Q: What does r²SCAN+rVV10 give for tetragonal (P42/nmc) ZrO2 with Ge on 6.25% of the cation sites (clamped to the polar phase's (001) plane at -2% biaxial strain, in its own lowest orientation, one quasi-random Zr30Ge2O64 cell)?
A: The effective coordination of Ge atoms is 4.0, the average first-shell bond length of Ge is 1.794 Å, the effective coordination of Zr atoms is 6.7, the average first-shell bond length of Zr is 2.138 Å, the effective coordination of O atoms is 3.1 and the average first-shell bond length of O is 2.098 Å.

Q: What does r²SCAN+rVV10 give for P21/c monoclinic Hf0.5Zr0.5O2 with 6.25% Gd and 3.12% Ge cation-site substitution and 1.56% compensating O-site vacancies (stress-free, one quasi-random Zr15Hf14Gd2GeO63 cell)?
A: The effective coordination of Ge atoms is 4.6, the average first-shell bond length of Ge is 1.856 Å, the effective coordination of O atoms is 3.3 and the average first-shell bond length of O is 2.123 Å.

Task: estimate the r²SCAN+rVV10 result for tetragonal (P42/nmc) ZrO2 with Ge on 12.5% of the cation sites, with the dopants filling adjacent cation planes in turn, normal to the polar phase's c axis (stress-free, Zr28Ge4O64 cell).
Answer: effective coordination of Ge atoms 4.0, average first-shell bond length of Ge 1.786 Å, effective coordination of Zr atoms 6.6, average first-shell bond length of Zr 2.149 Å, effective coordination of O atoms 2.8 and average first-shell bond length of O 2.066 Å

Q: What does r²SCAN+rVV10 give for Ge-doped tetragonal Hf0.5Zr0.5O2 (P42/nmc) with 9.38% of the cation sites substituted (stress-free, one quasi-random Zr15Hf14Ge3O64 cell)?
A: The effective coordination of Ge atoms is 4.0, the average first-shell bond length of Ge is 1.789 Å, the effective coordination of Hf atoms is 6.4, the average first-shell bond length of Hf is 2.125 Å, the effective coordination of Zr atoms is 6.4 and the average first-shell bond length of Zr is 2.137 Å.

Q: What does r²SCAN+rVV10 give for Ge- and Ti-codoped o-ZrO2 (Pca2₁), Ge at 3.12% and Ti at 3.12% of the cation sublattice (stress-free, one quasi-random Zr30GeTiO64 cell)?
A: The effective coordination of Ge atoms is 5.2, the average first-shell bond length of Ge is 1.906 Å, the effective coordination of Zr atoms is 6.6, the average first-shell bond length of Zr is 2.139 Å, the effective coordination of Ti atoms is 5.6 and the average first-shell bond length of Ti is 1.990 Å.

Task: estimate the r²SCAN+rVV10 result for tetragonal (P42/nmc) Hf0.5Zr0.5O2 with Ge on 6.25% of the cation sites (clamped to the polar phase's (001) plane at +1% biaxial strain, in its own lowest orientation, one quasi-random Hf15Zr15Ge2O64 cell) (remark: the tetragonal cell is distorted, and is tetragonal only on average).
Answer: effective coordination of Ge atoms 4.0, average first-shell bond length of Ge 1.784 Å, effective coordination of Hf atoms 6.1, average first-shell bond length of Hf 2.112 Å, effective coordination of Zr atoms 6.4 and average first-shell bond length of Zr 2.141 Å

Q: What does r²SCAN+rVV10 give for rutile TiO2–GeO2 with (110) superlattice ordering (2 and 1 cation planes in turn, stress-free, space group Cmmm) (remark: not checked against measurements)?
A: The Ge-site ECoN is 6, the maximum atomic displacement of Ge relative to its ideal position is 0.00 Å and the maximum atomic displacement of O relative to its ideal position is 0.06 Å.

Q: What does r²SCAN+rVV10 give for rutile TiO2–GeO2 with (110) superlattice ordering (1 and 3 cation planes in turn, stress-free, space group Pmmm) (remark: not checked against measurements)?
A: The Ge-site ECoN is 6, the maximum atomic displacement of Ge relative to its ideal position is 0.05 Å and the maximum atomic displacement of O relative to its ideal position is 0.06 Å.